According to r2SCAN, vacancy-mediated migration of antimony in NiSi<sub>2</sub> [#225] (substitutional on the Si site, paired with V_Si) (remark: not checked against measurements; an upper bound; activation energies built on it missed their lab check) has a migration barrier (in all three dimensions) of 1.58 eV and a top of the highest hop in which the guest moves (above the lowest guest-vacancy pair) of 1.16 eV. At the transition-state theory on r²SCAN+rVV10 level, one NH3 molecule in amorphous SiO2 (at one cell's bottleneck, in a ring of 11 Si and 11 O atoms, centred 2.2 Å from the nearest atom of the undisturbed glass, closest contact H to O 2.10 Å) (remark: not checked against measurements; a learned potential made the glass; may hold only below about 10^3 Pa; a lower path may be missing; uncertain by an order of magnitude or more; a real film may be far more permeable) shows a log10 of the permeability in mol/(m s Pa) (that cell's, dilute gas, 25 °C) of -24.0. At the HSE06 on r²SCAN geometries level, an O atom (neighbours Zn at 1.91 Å (which has 3 O), Zn at 2.06 Å (4 O), In at 2.11 Å (6 O), In at 2.17 Å (6 O); 3.09 Å from the defect) at an O vacancy with one H 2.8 Å away (charge 0; as H on metal; the missing O was bonded to 1 Ga and 3 Zn; the metals nearest to the vacant site are Zn at 1.9 Å, In at 2.2 Å, Zn at 2.6 Å, Zn at 2.7 Å and Zn at 3.1 Å) in a-InGaZnO<sub>4</sub> (cooling rate 3 K/ps) (remark: not checked against measurements; a learned potential made the glass; it may ionize in a larger cell; this form is never the stable one in HSE06) shows an isotropic ¹⁷O hyperfine coupling of -50.5 MHz, a principal ¹⁷O hyperfine value (smallest in size) of -43.7 MHz, a principal ¹⁷O hyperfine value (middle in size) of -43.9 MHz and a principal ¹⁷O hyperfine value (largest in size) of -64.0 MHz. According to HSE06 (partly with r²SCAN force constants) + T-matrix, interstitial Al in bixbyite In2O3 [Ia-3] (charge +3) (remark: not checked against measurements; the defect's scattering is probably a little low; a charged defect's resonance can depend on the cell's size) has a lowest resonant phonon-scattering frequency (sharp or broad, from the scattering phase shifts) of 2.0 THz. According to PBEsol on rescaled r²SCAN geometries, a pair of substitutional titanium (replacing rhodium) and interstitial carbon atoms in Rh [#225] (108 atoms in the defect-free supercell) (remark: not checked against measurements; only an order of magnitude, with no vibrational entropy) has a log10 of the equilibrium pairing constant (the pairs' concentration over the product of the lone atoms', all per host atom, in dilute solution at 100 °C) of 2.5 and a log10 of the equilibrium pairing constant (the pairs' concentration over the product of the lone atoms', all per host atom, in dilute solution at 400 °C) of 2.0. According to rev-vdW-DF2//r²SCAN+rVV10, the removal of one surface atom as GaBr3(g) on initially bare GaAs(110), after adsorbing 8.9 Br per nm² (1.35 nm² cell) (remark: not checked against measurements; a rebuilt layer, which a real surface needn't reach; an upper bound) has a removal energy (at the easiest site found, with any ligands taken from the surface) of 0.88 eV. At the HISS level, an O vacancy with added 2 H near the interface of amorphous SiO2 on amorphous InGaZnO4 (5.6 Å into the amorphous SiO2 from interface 2) (remark: one site in one model; the passivant doesn't stay bonded at the defect; includes a wider rearrangement of the stack; an unsure charge correction; its depth differs with its charge; not checked against measurements) shows a passivation reaction energy (negative if exothermic) exchanging atoms with H2 molecules (Fermi level at mid-gap of amorphous InGaZnO4) of -4.08 eV. At the PW6B95-D3(BJ)//ωB97X-D3(BJ) level, the formation of Hf(CH<sub>3</sub>O)<sub>3</sub>(HCHO) and OH from Hf(CH<sub>3</sub>O)<sub>4</sub> and a free O atom via gas-phase abstraction (remark: the same calculation in ωB97M-V missed its lab check on activation energies) shows an activation enthalpy at 298 K (from separated reactants, triplet path) of -27.3 kJ/mol.